Simulation summary

Task: estimate the MACE-MPA-0 (machine-learned potential) result for hcp Fe.
Answer: highest phonon frequency at q = 0 for the cell used in the calculation 200.9 cm^-1

Q: What does GGA-PBEsol give for MgCdTeS (Cm, No. 8)?
A: The highest phonon frequency at q = 0 for the cell used in the calculation is 337.4 cm^-1 and the alloy formation enthalpy from the Cm parent compounds MgCdS2 and MgCdTe2 is 7.656 meV/atom.

Task: estimate the GGA-PBEsol result for SbAsN2O2 (P1).
Answer: highest phonon frequency at q = 0 for the cell used in the calculation 913.0 cm^-1 and alloy formation enthalpy from the Cc parent compounds SbNO and AsNO -9.393 meV/atom

Q: What does MACE-MPA-0 (machine-learned potential) give for Cd3Zn3SeOTe4 (Cm)?
A: The highest phonon frequency at q = 0 for the cell used in the calculation is 398.9 cm^-1.

Q: What does r²SCAN give for intermetallic Pt2Mg3In (Pn-3m, No. 224)?
A: The highest phonon frequency at q = 0 for the cell used in the calculation is 283.7 cm^-1.

Task: estimate the GGA-PBEsol result for intermetallic AgInSn (Ima2, No. 46) (remark: doubtful: the k-mesh, or the interpolation on it, may be too coarse).
Answer: highest phonon frequency at q = 0 for the cell used in the calculation 169.3 cm^-1

Task: estimate the GGA-PBEsol result for Cu2InAlSe4 (copper indium aluminum selenide) (I-4, No. 82).
Answer: highest phonon frequency at q = 0 for the cell used in the calculation 337.6 cm^-1

Q: What does MACE-MPA-0 (machine-learned potential) give for intermetallic RuPt (P4/mmm, No. 123)?
A: The highest phonon frequency at q = 0 for the cell used in the calculation is 190.9 cm^-1.

Task: estimate the r²SCAN result for Ca2Zr2PbGeO10 (P1).
Answer: highest phonon frequency at q = 0 for the cell used in the calculation 808.7 cm^-1

Q: What does r²SCAN give for MgGaAlSe2STe (P1, No. 1)?
A: The highest phonon frequency at q = 0 for the cell used in the calculation is 412.3 cm^-1 and the alloy formation enthalpy from the P1 parent compounds MgGaAlSe3Te and MgGaAlS3Te is 1.995 meV/atom.

Q: What does PET-MAD-S 1.6 (machine-learned potential) give for SbGa3Se4TeS (Cm, No. 8)?
A: The highest phonon frequency at q = 0 for the cell used in the calculation is 325.6 cm^-1.

Q: What does r²SCAN give for Zn3SSeTe (Imm2, No. 44)?
A: The highest phonon frequency at q = 0 for the cell used in the calculation is 282.0 cm^-1.

Task: estimate the r2SCAN+D3(BJ) result for Cs2NaInBr2Cl4 (I4/mmm, No. 139).
Answer: highest phonon frequency at q = 0 for the cell used in the calculation 267.6 cm^-1

Q: What does r2SCAN+D3(BJ) give for Hg3Sb2AsP3 (Cm)?
A: The highest phonon frequency at q = 0 for the cell used in the calculation is 384.2 cm^-1 and the alloy formation enthalpy from the R3m parent compounds HgAsP and HgSbP is 2.778 meV/atom.

Task: estimate the GGA-PBEsol result for CaBr2 (calcium bromide) (Fm-3m, No. 225).
Answer: highest phonon frequency at q = 0 for the cell used in the calculation 200.7 cm^-1

Task: estimate the r²SCAN result for Li6Cl2IBr3 (P1, No. 1).
Answer: highest phonon frequency at q = 0 for the cell used in the calculation 374.2 cm^-1 and alloy formation enthalpy from the Imm2 parent compounds Li3ClI2 and Li3ClBr2 3.666 meV/atom

Q: What does SevenNet-0 (machine-learned potential) give for HfV2InC (hafnium vanadium indium carbide) (P4/mmm, No. 123)?
A: The highest phonon frequency at q = 0 for the cell used in the calculation is 654.9 cm^-1.

Task: estimate the GGA-PBEsol result for Al3GaO6 (aluminum gallium oxide) (Pc, No. 7).
Answer: highest phonon frequency at q = 0 for the cell used in the calculation 767.0 cm^-1 and alloy formation enthalpy from the Pbcn parent compounds Ga2O3 and Al2O3 2.516 meV/atom

Q: What does r²SCAN give for KTlPdClBr3 (Pm, No. 6)?
A: The highest phonon frequency at q = 0 for the cell used in the calculation is 293.1 cm^-1 and the alloy formation enthalpy from the Amm2 parent compounds Tl2PdClBr3 and K2PdClBr3 is 0.856 meV/atom.

Q: What does r²SCAN give for Cs3Tl2InO6 (cesium thallium indium oxide) (C2/m, No. 12)?
A: The highest phonon frequency at q = 0 for the cell used in the calculation is 440.2 cm^-1 and the alloy formation enthalpy from the R-3m parent compounds CsTlO2 and CsInO2 is 0.264 meV/atom.

Q: What does LDA give for intermetallic CrAl4 (Im-3m, No. 229)?
A: The highest phonon frequency at q = 0 for the cell used in the calculation is 429.1 cm^-1, the Hill-averaged shear modulus GH is 73.02 GPa, the E_VRH is 175.2 GPa, the elastic tensor component C11 is 210.5 GPa, the elastic tensor component C12 is 40.64 GPa and the elastic tensor component C44 is 66.01 GPa.

Task: estimate the GGA-PBEsol result for wurtzite HgS (P63mc).
Answer: highest phonon frequency at q = 0 for the cell used in the calculation 283.9 cm^-1

Q: What does rigid-ion Morse (force field) give for Ba8Si3GeO16 (Pm)?
A: The highest phonon frequency at q = 0 for the cell used in the calculation is 906.2 cm^-1 and the alloy formation enthalpy from the Pnma parent compounds Ba2SiO4 and Ba2GeO4 is 1.636 meV/atom.

Task: estimate the PET-OMat-S+D3(BJ) (machine-learned potential) result for InSbTe2Se (P21/m, No. 11).
Answer: highest phonon frequency at q = 0 for the cell used in the calculation 210.6 cm^-1